* MoS2, sheet, -1.5% uniaxial strain along a shortest lattice vector: PBEsol (remark: doubtful) electron effective mass 0.47 mₑ
* MoRu (space group P-6m2): r2SCAN N(E) within ~0.2 eV of E_F 0.833 states/eV per atom, mean Fermi velocity ⟨v_F⟩ 5.360 10⁵ m/s
* Sc2ZnSe2Te2 (space group No. 5): PBE formation energy from the elements -0.99 eV per atom
* Co3ZrB2 (space group No. 191), +2% uniaxial deformation along [11-20]: r2SCAN (remark: doubtful) energy difference ΔE with respect to the unstrained lattice 3.704 meV per atom
* Mg6S4TeSe (space group P3), -1.2% biaxial strain in the (0001) plane: PBEsol computed lowest direct band-gap energy E_dir 2.573 eV
* Bi2TaSbO8 (space group Cm), +1.5% biaxial strain in the (010) plane, other dimensions held: SevenNet-0 (machine-learned potential) energy difference ΔE with respect to the unstrained lattice 2.720 meV per atom, mean biaxial stress (tension positive) 1.968 GPa
* CrHf3N4 (space group No. 12), constrained to the Ti3CrN4 lattice: r2SCAN magnetic moment 0.14 μB per atom
* TaSi5C6 (space group No. 156): GFN1-xTB (tight binding) V/N 11.7 Å³/atom
* Ag2SiO3 (space group Cmcm): PBE (remark: without LO-TO splitting) highest phonon wavenumber at q = 0 (without LO–TO splitting) 1039 1/cm
* Ga2Cu2SSe3 (space group No. 5): PET-OMAD-S (machine-learned potential) formation energy from the elements -0.49 eV per atom
* ordered Ge1.5Si1.5N4 (space group No. 5): r2SCAN+rVV10 electron effective mass 0.37 mₑ
* PtIrSi2 (space group No. 26): PBE N(E) within ~0.2 eV of E_F 0.149 states/eV per atom